DFT results

Task: estimate the LAK result for the (010) surface of MgCd2SeTe2 [Cm] (11.2 Å film) (remark: doubtful: it includes the strain energy of another functional's geometry).
Answer: specific surface energy 0.35 J/m2